GFN1-xTB (tight binding) predicts that Al7P4As3 (space group R3m) has a lowest zone-center optical phonon frequency (negative if imaginary) of 36.60 1/cm.
BEEF-vdW gives dilithium disulfide (space group F-43m) a V/N of 20.7 A^3/atom.
PBEsol gives ordered Si0.2Ge0.8 (space group R-3m) (at 4.5 GPa) (remark: doubtful: the gap is so narrow that the bands may be inverted) a hole effective mass m_h* harmonically averaged over directions of 0.086 mₑ.
HSE06+D3 predicts that ScI3 (space group P63/m) (started as P63) has a volumetric mass density of 3.920 g cm⁻³, a mean NN distance of 2.904 Å, an a of 10.48 Å, a c of 3.794 Å and a shortest interatomic distance involving Sc of 2.904 Å. Measurements on ScI3 (R-3) find a density of 4.7 g/cm³.
r2SCAN predicts that Ni7PtAl4 (space group Pm) has a formation enthalpy of -0.55 eV atom⁻¹.
EAM (force field) predicts that TaMo15 (space group Pm-3m) has a K_0 of 259 GPa.
LDA predicts that In2NbSbO8 (space group P2) (remark: doubtful) has a hole effective mass m_h* harmonically averaged over directions of 1.783 mₑ.
rev-vdW-DF2 gives P2Se3 (space group P-3m1) a formation enthalpy of 0.04 eV atom⁻¹.